Compound & Space group & Method & Volume [Å³/atom] \\
\hline
Cs$_3$ClBr$_2$ & Immm, orthorhombic & r2SCAN+D3(BJ) & 45.9 \\
TiAl$_6$ & C2/m, monoclinic & DFT-HSE06 & 16.4 \\